Simulation summary

We ran DFT-r2SCAN on the (110) surface of Ti6C2N in P42/mnm and found that its E_vac − E_F is 3.51 eV. We ran DFT-r2SCAN on the (221) surface of Co2NiGe3 in Cmmm and found that its E_vac − E_F is 4.83 eV. When the (100) surface of Ti4N5 in I4/m is calculated with DFT-PBEsol, the E_vac − E_F is 4.43 eV. We ran DFT-r2SCAN on the (010) surface of Pt3Ga2GeSi3 in Pmmn and found that its E_vac − E_F is 4.87 eV. We ran DFT-r2SCAN on the (201) surface of Os2Ga5Si in C2/m and found that its E_vac − E_F is 4.43 eV. When the (110) surface of Sc2SbS in Pnma is calculated with DFT-r2SCAN, the E_vac − E_F is 3.00 eV. We ran DFT-r2SCAN on the (121) facet of intermetallic Pt4Zn in I4/m, tetragonal and found that its E_vac − E_F is 5.48 eV. When the (10-11) facet of intermetallic YRh2 in P6_3/mmc, hexagonal is calculated with DFT-r2SCAN, the E_vac − E_F is 3.26 eV.